Crystal & Symmetry & Method & Energy relative to the composition-weighted average of Sc$_4$PAsBi$_2$ and Sc$_4$PAsSb$_2$ in their Imma forms [meV/atom] \\
\hline
As$_2$Bi$_3$P$_2$SbSc$_8$ & C2/m & PBEsol & -6.494 \\